With r2SCAN, we obtain for Ti3Ru3GeSi2 (P-62m) a volume of 14.5 Å³/atom.
With PET-MAD-S 1.6+D3(BJ) (machine-learned potential), we obtain for Pt5PdS12 (C2/m) (+1.6% uniaxial strain along [100]) an energy relative to the unstrained cell of 1.869 meV/atom and a uniaxial stress, positive in tension of 2.016 GPa.
With HSE06, we obtain for vanadium monoselenide (VSe) (P63/mmc) (-1% biaxial strain in the (0001) plane) (remark: not the ground state; doubtful) a calculated band gap of 1.32 eV.
Calculations on Zn2Rh4HfCd (P4/mmm) with PBEsol yield a density of states within about 0.2 eV of the Fermi level of 0.383 states/eV per atom.
With PBEsol, we obtain for stannite CdCu2GeTe4 (+1.2% biaxial strain in the (001) plane) a volume of 28.1 Å³/atom.
With GFN1-xTB (tight binding), we obtain for Pt2SnTiS8 (C2/m) (remark: doubtful) an electron effective mass of 0.92 m_e.
With PBEsol, we obtain for Pt5RhMg6 (Cmmm) (-4.5% uniaxial strain along [010]) a density of states within about 0.4 eV of the Fermi level of 0.286 states/eV per atom, an energy relative to the unstrained cell of 8.516 meV/atom and a uniaxial stress, positive in tension of -4.483 GPa.
With r2SCAN, we obtain for NbW2Co4 (I4mm) a formation energy of 0.17 eV/atom.
With HSE06, we obtain for ZrMgTe2 (P63/mmc) a lattice constant a of 4.039 Å, a lattice constant c of 14.11 Å, a density of 6.179 g/cm³, a mean distance to the nearest neighbour of 2.915 Å, a shortest distance from Zr to its first shell of neighbours of 2.941 Å and a longest distance from Zr to its first shell of neighbours of 2.941 Å.
With PBEsol, we obtain for VAg3S3Te (R3m) a hole mass (harmonic mean over directions) of 0.602 m_e, a shear modulus (Hill average) of 11.61 GPa, a Young's modulus (Hill average) of 30.56 GPa, an elastic constant C11 of 47.83 GPa and an elastic constant C12 of 22.02 GPa.
With PBEsol+DMFT, we obtain for CrCdSi4O10 (P4/ncc) a largest lasting moment of a d shell in the paramagnet of 3.904 μB and a largest instantaneous moment of a d shell of 3.959 μB.
Calculations on FeSbP (Pmn21) with PBEsol yield a volume of 15.8 Å³/atom.
With PET-OMat-S (machine-learned potential), we obtain for Sn2PdSr (Cmcm) a volume of 27.1 Å³/atom.
Calculations on ZnCd5S2Te4 (P3m1) with HSE06 yield a formation energy of -0.61 eV/atom.
Calculations on Pt3CrS8 (C2/m) with HSE12s yield a largest spin moment on one atom of 3.046 μB.
With PET-OMat-S (machine-learned potential), we obtain for Co4Rh (I4/m) a volume of 11.7 Å³/atom.
With PET-OMat-S (machine-learned potential), we obtain for Ni2IrCo3 (P2/m) a bulk modulus of 183 GPa.
With N12, we obtain for ZnIr2Sc4 (R-3m) a density of states within about 0.2 eV of the Fermi level of 0.750 states/eV per atom.
Calculations on ZrSn2S4Se2 (C2/m) with HSEsol yield a calculated band gap of 1.07 eV.
Calculations on pyrite-type silica with LDA yield a calculated band gap of 4.64 eV. In the lab, SiO2 (amorphous, fused silica) shows a band gap of 9.0 eV (298 K).
With AM05, we obtain for VIn2AlO6 (R3) (remark: doubtful: it includes the strain energy of another functional's geometry) a formation energy of -2.04 eV/atom.
With PET-OMat-S (machine-learned potential), we obtain for CuTe5 (Cmmm) (remark: without LO-TO splitting) a highest zone-center phonon of 176 cm-1.
Calculations on TiZrBa2N4 (P4mm) with PET-MAD-S 1.6 (machine-learned potential) yield an elastic constant C44 of 48.80 GPa, a Poisson's ratio (Hill average) of 0.294, a longitudinal speed of sound in a polycrystal of 5.476 km/s, a transverse speed of sound in a polycrystal of 2.960 km/s and an elastic Debye temperature of 381.6 K.
With r2SCAN+rVV10, we obtain for Ag7Tl (Fm-3m) a formation energy of 0.05 eV/atom.